Ba4ZnHgO6 (Cc) was studied in r2SCAN meta-GGA, where its energy relative to the composition-weighted average of Ba₂ZnO₃ and Ba₂HgO₃ in their C2/c forms equals 9.422 meV/atom.